First-principles data

- Mo (110), bare, reaction MoO2Br2 → MoBr* + O* + O* + Br* (in which further bonds part too), 1.12 nm² surface unit cell: rev-vdW-DF2//r2SCAN+rVV10 (remark: not checked against measurements; other bonds change too) adsorbed-product state energy with respect to the isolated reactants (with annealing of the surface) -5.99 eV
- reaction Ru(Me-amd)2* → Ru(Me-amd)* + Me-amd* on Ru(10-15), Me-amd: N,N'-dimethylacetamidinate: optB88-vdW//rev-vdW-DF2 (remark: this method puts whole depositions too far uphill) reaction energy with each species adsorbed separately -0.42 eV